{"compound": "Ni₃FeB₄", "space_group": "No. 8", "method": "DFT-PBE", "remark": "doubtful: it includes the strain energy of another functional's geometry", "ΔH_f [eV/atom]": -0.3}
{"compound": "beta-quartz germanium dioxide", "space_group": "No. 180", "method": "SevenNet-l3i5+D3(BJ) (machine-learned potential)", "ΔH_f [eV/atom]": -1.6, "experiment": "GeO2 (phase not stated): formation enthalpy = -128.6 kcal/mol (298 K)"}
{"compound": "ScAgMnO4", "space_group": "Pmc21", "method": "PBE+U", "ΔH_f [eV/atom]": -2.2}
{"compound": "Au₆Rb₄S₅", "space_group": "No. 157", "method": "PET-OMat-S (machine-learned potential)", "ΔH_f [eV/atom]": -0.7}
{"compound": "Zr₂PbBaO₆", "space_group": "No. 38", "method": "DFT-PBE", "ΔH_f [eV/atom]": -2.9}
{"compound": "TiHfSiGe", "space_group": "No. 6", "method": "PET-OMat-S (machine-learned potential)", "ΔH_f [eV/atom]": -0.7}
{"compound": "Sc₃AlO₆", "space_group": "No. 146", "method": "MACE-MPA-0 (machine-learned potential)", "ΔH_f [eV/atom]": -3.5}
{"compound": "Mo2Ru", "space_group": "Fm-3m", "method": "SevenNet-l3i5 (machine-learned potential)", "ΔH_f [eV/atom]": 0.7}
{"compound": "HfSiC2", "space_group": "P63mc", "method": "DFT-r2SCAN", "remark": "doubtful: it includes the strain energy of another functional's geometry", "ΔH_f [eV/atom]": -0.2}
{"compound": "NbZrBa₂O₆", "space_group": "No. 123", "method": "DFT-PBEsol", "ΔH_f [eV/atom]": -3.2}
{"compound": "L12 In₃Y", "method": "DFT-r2SCAN", "ΔH_f [eV/atom]": -0.5}
{"compound": "Sn₄C₃Ge", "space_group": "No. 25", "method": "DFT (LDA)", "remark": "doubtful: it includes the strain energy of another functional's geometry", "ΔH_f [eV/atom]": 0.9}
{"compound": "CoTiGe", "space_group": "No. 189", "method": "DFT-r2SCAN", "remark": "doubtful: it includes the strain energy of another functional's geometry", "ΔH_f [eV/atom]": -0.6}
{"compound": "NiPt₃Ti₄Si₈", "space_group": "No. 6", "method": "DFT-PBEsol", "remark": "doubtful: it includes the strain energy of another functional's geometry", "ΔH_f [eV/atom]": -0.6}
{"compound": "VCuRbN₂", "space_group": "No. 115", "method": "DFT-PBEsol", "remark": "doubtful", "ΔH_f [eV/atom]": -0.3}
{"compound": "MoTiPb₂O₆", "space_group": "No. 123", "method": "DFT-PBE", "ΔH_f [eV/atom]": -2.0}